Simulation summary

r2SCAN run on tetragonal Mg2Rh5InB2 (P4/mbm) finished: number of electrons in occupied 4d states per Rh atom = 8.4, EF-referenced center of mass of the occupied Rh 4d partial DOS = -2.74 eV, number of electrons in occupied 5s states per In atom = 1.1, EF-referenced center of mass of the occupied In 5s partial DOS = -6.62 eV, number of electrons in occupied 5p states per In atom = 2.3, EF-referenced center of mass of the occupied In 5p partial DOS = -3.55 eV
r2SCAN run on tetragonal LaAu2GaAl (P4/nmm) finished: average Bader volume of La = 22.4 Å3, average Bader volume of Au = 28.5 Å3, average Bader volume of Ga = 15.7 Å3, average Bader volume of Al = 9.0 Å3